{"formula": "SrRhAl4Si2", "sg": "P4/mmm", "case": "Ag substituting for Rh, 12.5% Ag", "xc": "r2SCAN+SOC", "density of states within about 0.4 eV of the Fermi level [states/eV per atom]": 0.229}
{"formula": "In4ScY3", "sg": "P4/mmm, #123", "case": "neutral vacant Y site (Va_Y) (14-fold site), 32 atoms per supercell", "xc": "r2SCAN+SOC", "density of states within about 0.4 eV of the Fermi level [states/eV per atom]": 0.604}
{"formula": "TaSiTe", "sg": "P4/nmm, #129", "case": "Se substitutional on Te (Se_Te), substituted fraction x = 1/8", "xc": "r2SCAN+rVV10", "substitution energy [eV]": -0.61}
{"formula": "CaAsSe3", "sg": "P1", "case": "Cl substituting for Se (site 4 of 6), 1 in 18", "xc": "MS-PBEl", "remark": "doubtful: the cell, or its vacuum, may be too small for this result", "calculated widest gap near the Fermi level [eV]": 0.517}
{"formula": "RuNi3Ir12", "sg": "Immm, #71", "xc": "PET-OMat-S (machine-learned potential)", "shear modulus (Hill average) [GPa]": 164.4, "Young's modulus (Hill average) [GPa]": 418.1, "highest zone-centre vibration of the computed cell [cm⁻¹]": 222.5, "energy of mixing from Ir3Ni and Ir3Ru in the I4/mmm structure [meV/atom]": 7.964, "Poisson's ratio (Hill average)": 0.271, "longitudinal speed of sound in a polycrystal [km/s]": 5.205}
{"formula": "Cu2AuLa", "case": "(11-20) surface slab, thickness ≈ 9 Å, indices referred to the ordered cell", "xc": "EV93", "calculated band gap [eV]": 0.00}
{"formula": "FeZr2Si2 (100)", "sg": "P4/mbm, #127", "case": "12.3 Å thick film", "xc": "BEEF-vdW", "density of states within about 0.2 eV of the Fermi level [states/eV per atom]": 0.690}
{"formula": "LiNbO3-type SnZnO3", "case": "W substitutional on Zn (W_Zn), substituted fraction x = 1/8", "xc": "r2SCAN meta-GGA", "lattice constant a [Å]": 5.318, "lattice constant c [Å]": 14.10, "mean distance from the doped site to its 3 nearest neighbours [Å]": 2.084, "change in volume per atom [%]": 2.431}
{"formula": "Ag3Au2 (10-11)", "sg": "R-3m, #166", "case": "9.9 Å thick film", "xc": "HSE06 hybrid DFT", "remark": "doubtful: it includes the strain energy of another functional's geometry", "surface energy [J/m2]": 0.94}
{"formula": "ZnSr2O3", "sg": "Immm, #71", "case": "P substitutional on O (P_O) (next to 1 Zn), substituted fraction x = 1/15", "xc": "DD-PBE0", "calculated widest gap near the Fermi level [eV]": 2.188, "calculated gap between filled and empty levels [eV]": 2.188, "net spin moment of the cell [μB]": 1, "largest spin moment on one atom [μB]": 0.390}
{"formula": "Sc3ZrO", "sg": "Pm-3m", "case": "neutral Sc vacancy, 40-atom cell", "xc": "r2SCAN meta-GGA", "density of states within about 0.4 eV of the Fermi level [states/eV per atom]": 1.284}
{"formula": "AmRbO2F2 (11-20)", "sg": "R-3m, #166", "case": "8.5 Å thick film", "xc": "HSE12s", "largest spin moment on one atom [μB]": 3.603}